Calculated properties

DFT-PBE run on orthorhombic Ga₅P₄Sb in Imm2, orthorhombic finished: formation energy = -0.33 eV per atom
DFT-PBE run on monoclinic Na₃KSe₂ in C2/m, monoclinic finished: formation energy = -1.00 eV per atom
SevenNet-0 (machine-learned potential) run on NaNO2 in Imm2 finished: formation energy = -0.93 eV per atom; vs measured: formation enthalpy = -358.7 kJ/mol (298 K)
DFT (LDA) run on rhombohedral RuTiO₃ in R3c, rhombohedral (remark: doubtful: it includes the strain energy of another functional's geometry) finished: formation energy = -2.39 eV per atom
rev-vdW-DF2 run on monoclinic Mg₃CdTe₄ in Pm, monoclinic (remark: doubtful: it includes the strain energy of another functional's geometry) finished: formation energy = -0.75 eV per atom
SevenNet-0 (machine-learned potential) run on Na2Zn2AsSb in P4mm finished: formation energy = -0.37 eV per atom
LAK run on monoclinic Pb₂Si₄C₅Ge in Cm, monoclinic (remark: doubtful: it includes the strain energy of another functional's geometry) finished: formation energy = 0.52 eV per atom
DFT-PBE run on rhombohedral NbTaLiNaO₆ in R3, rhombohedral finished: formation energy = -2.61 eV per atom
DFT (LDA) run on orthorhombic MoTiSi₄ in F222, orthorhombic finished: formation energy = -0.56 eV per atom
DFT-PBEsol run on triclinic Ti₂ZrHfO₈ in P-1, triclinic finished: formation energy = -3.32 eV per atom
DFT-PBEsol run on orthorhombic NiFeB₂ in Amm2, orthorhombic finished: formation energy = -0.40 eV per atom
PBE+D3(BJ) run on Li12Cl9I2Br in C2/m finished: formation energy = -1.84 eV per atom
PET-MAD-S 1.6+D3(BJ) (machine-learned potential) run on AgAlTe2 in I-42d finished: formation energy = -0.41 eV per atom
MACE-MPA-0+D3(BJ) (machine-learned potential) run on monoclinic ZnBe₃STeSe₂ in Cm, monoclinic finished: formation energy = -0.64 eV per atom
SevenNet-0+D3(BJ) (machine-learned potential) run on YScTa2O8 in P2 finished: formation energy = -3.30 eV per atom
PET-OMat-S+D3(BJ) (machine-learned potential) run on monoclinic SnHfS₂Se₂ in Pm, monoclinic finished: formation energy = -0.94 eV per atom
DFT-PBEsol run on monoclinic Al₅Sb₂PAs₂ in Cm, monoclinic finished: formation energy = -0.30 eV per atom
DFT (LDA) run on trigonal Sn₃SiGe₂C₂ in P3m1, trigonal (remark: doubtful: it includes the strain energy of another functional's geometry) finished: formation energy = 0.52 eV per atom
DFT-PBEsol run on orthorhombic Pt₃Pd₂La in Cmmm, orthorhombic finished: formation energy = -0.65 eV per atom
rev-vdW-DF2 run on monoclinic ZrTiHfSe₄Te₂ in Cm, monoclinic finished: formation energy = -1.16 eV per atom
DFT-PBEsol run on spinel GeFe₂O₄ finished: formation energy = -1.33 eV per atom
DFT-PBEsol run on Fe3PtNi8 in Pmmm finished: formation energy = -0.10 eV per atom
PBE+D3(BJ) run on monoclinic Bi₂Br₃I₃ in Cm, monoclinic finished: formation energy = -0.88 eV per atom
PET-OMat-S+D3(BJ) (machine-learned potential) run on monoclinic Mo₄S₇Se in Cm, monoclinic finished: formation energy = -0.97 eV per atom
SevenNet-0 (machine-learned potential) run on B-type scandia in C2/m, monoclinic finished: formation energy = -3.52 eV per atom; vs measured: Sc2O3 (Ia-3): formation enthalpy = -1909.9 kJ/mol, or -3.959 eV/atom (298 K)
PW91 run on hexagonal Sn₃Zn₂O₈ in P6₃mc, hexagonal (remark: doubtful: it includes the strain energy of another functional's geometry) finished: formation energy = -1.54 eV per atom
r2SCAN+D3(BJ) run on tetragonal CuSnO₂ in P4mm, tetragonal finished: formation energy = -0.90 eV per atom
PET-MAD-S 1.6 (machine-learned potential) run on orthorhombic TaNb₄C₄N in Amm2, orthorhombic finished: formation energy = -0.58 eV per atom
DFT-PBE run on rhombohedral HfSi₂N₄ in R3m, rhombohedral (remark: doubtful: it includes the strain energy of another functional's geometry) finished: formation energy = -0.96 eV per atom
WC run on trigonal lithium niobate (remark: doubtful: it includes the strain energy of another functional's geometry) finished: formation energy = -2.70 eV per atom; vs measured: formation enthalpy = -1365.2 kJ/mol (hexagonal, 298 K)
MACE-MPA-0 (machine-learned potential) run on monoclinic AlScIn₄N₆ in Cm, monoclinic finished: formation energy = -0.47 eV per atom
DFT-r2SCAN run on GaAlBi2 in P3m1 finished: formation energy = 0.00 eV per atom